Simulation summary

PBE gives CGe3Si4 (space group P-43m, no. 215) (remark: doubtful: it includes the strain energy of another functional's geometry) an energy of formation of 0.22 eV/atom. r2SCAN gives a sheet of PtTe (platinum telluride) (space group R-3m, no. 166) (3 monolayers) a work function of 4.70 eV. PBE+D3(BJ) predicts that substitutional Zn on the Ga site (Zn_{Ga}) (site 7 of 8) in ordered GaSe0.625S0.375 (space group P3m1, no. 156) (on 1 of 24 sublattice sites) has a theoretical widest gap near the Fermi level of 0.532 eV and a theoretical gap between filled and empty levels of 0.000 eV. PBE gives substitutional I on the Te site (I_{Te}) (next to 2 Mn and 2 Zn) in MnZn2Te3 (manganese zinc telluride) (space group Cm, no. 8) (on 1 of 18 sublattice sites) a lattice constant a of 7.633 Å, a lattice constant b of 13.25 Å, a lattice constant c of 4.372 Å, a mean distance from the doped site to its 4 nearest neighbours of 2.904 Å and a change in volume per atom of 0.712 %. HSE06@PBE gives substitutional Pb on the Sn site (Pb_{Sn}) in ZnSnF6 (zinc tin fluoride) (space group Pm, no. 6) (on 1 of 4 sublattice sites) a theoretical gap between filled and empty levels of 2.766 eV. EAM (force field) gives Co2Ni2CuPd3 (space group Pmm2) a shear modulus (Hill average) of 49.53 GPa, a Young's modulus (Hill average) of 134.3 GPa, a highest zone-centre vibration of the computed cell of 269.4 cm⁻¹, an energy of mixing from CoNiCu2 and CoNiPd2 in the Pmm2 structure of -3.759 meV/atom, a Poisson's ratio (Hill average) of 0.356 and a longitudinal speed of sound in a polycrystal of 4.693 km/s. LDA gives a sheet of NiTiCl6 (nickel titanium chloride) (space group R3, no. 146) (2 monolayers) an ionization energy of 6.98 eV. As measured, CSi (F-43m) has a bulk modulus of 210 GPa (cubic, polycrystal, 293 K). PBE gives β-CSi a bulk modulus of 213 GPa. PBE predicts that a sheet of Mo3WTe8 has a work function of 4.53 eV. PW91 predicts that the (11-20) surface of α-NaFeO2-type SrHfN2 (space group R-3m) (8.2 Å film) has an ionization energy of 2.01 eV. LDA predicts that a sheet of Pb2Ge6S3Se5 (remark: doubtful: the k-points may have missed a band edge, or a crossing of bands) has a mean electron mass of 0.17 m_e. PBEsol predicts that PtSn4-type IrSn4(0 0 1) surface (9.5 Å thick) has a work function of 4.30 eV.